DFT results

DFT (r2SCAN) gives orthorhombic Hf2ZrNi2AuZn3 (space group Amm2, no. 38) an electrons per atom (filled shells, Au 5d) of 9.6, a band centre from the Fermi level (filled shells, Au 5d) of -5.56 eV, an electrons per atom (filled shells, Zn 3d) of 9.9 and a band centre from the Fermi level (filled shells, Zn 3d) of -7.41 eV.
DFT (r2SCAN) gives tetragonal NiPdPtCu (space group I-4m2, no. 119) a volume of 13.2 Å³/atom.
DFT (r2SCAN) predicts that tetragonal BaPdAuGaSn (space group P4/nmm, no. 129) has a resistivity times mean free path along worst axis of 51.3 ×10⁻¹⁶ Ω m².
DFT (r2SCAN) predicts that orthorhombic WCr5 (space group Cmmm, no. 65) has a volume of 13.2 Å³/atom.
DFT (r2SCAN) gives monoclinic LuP5O14 (space group C2/c, no. 15) an electron density of states mass of 0.54 m_e, an effective density of conduction states at 300 K of 9.8e+18 per cm³, a distance to the next conduction band of 0.66 eV, a hole mass of 7.7 m_e, a hole density of states mass of 5.4 m_e and an effective density of valence states at 300 K of 3.2e+20 per cm³.
r2SCAN+rVV10 gives C38H32As2 (space group C2) a bulk over shear modulus of 3.85, a longitudinal sound speed of 3.10 km/s, a transverse sound speed of 1.36 km/s, a mean sound speed of 1.54 km/s, a Debye temperature of 210 K and a minimum lattice thermal conductivity of 0.69 W/(m K).
DFT (r2SCAN) predicts that orthorhombic Rh5PdPt6 (space group Immm, no. 71) has a bulk modulus of 230 GPa.
r2SCAN shifted to the HSE06 gap+SOC gives Al2Po3 (space group Imm2) a refractive index at long wavelengths of 3.37, an electronic permittivity of 11.3, a refractive index at 589 nm of 3.57, a birefringence at long wavelengths of 0.115, a birefringence at 589 nm of 0.177 and an onset of direct absorption at 1 per μm of 0.64 eV.
r2SCAN+rVV10 gives the 119Sn Mössbauer spectrum of Sn2SiF8 (space group C2/m) an isomer shift against CaSnO3 or SnO2 (Sn) of 3.89 mm/s, a quadrupole splitting (Sn) of 1.99 mm/s, a field gradient Vzz (Sn) of -23.8 ×10²¹ V/m² and a field gradient's asymmetry (Sn) of 0.22.
hybrid DFT (HSE06) gives Ca2Au2SbP (space group P3m1) a calculated band gap of 0.00 eV.
DFT (r2SCAN) gives hexagonal PdAuGa (space group P-62m, no. 189) a states at the Fermi level of 0.18 per eV per atom.
r2SCAN shifted to the HSE06 gap predicts that monoclinic Hf2Pt2SnGe (space group Pm, no. 6) has a refractive index at long wavelengths of 3.84, an electronic permittivity of 14.8, a refractive index at 589 nm of 4.88, a birefringence at long wavelengths of 0.003, a birefringence at 589 nm of 0.023 and an onset of direct absorption at 1 per μm of 1.95 eV.